DFT results

We ran DFT-PBEsol on In2GaAlP4 (Pm) (-3% uniaxial strain along [010], other dimensions held) and found that its lowest optical-branch frequency at the BZ center (negative for an imaginary mode) is 46.61 cm⁻¹.
When intermetallic TaPd₂ (Immm) (under biaxial strain of +3.6% in the (001) plane) is calculated with optPBE-vdW, the lowest optical-branch frequency at the BZ center (negative for an imaginary mode) is 93.18 cm⁻¹.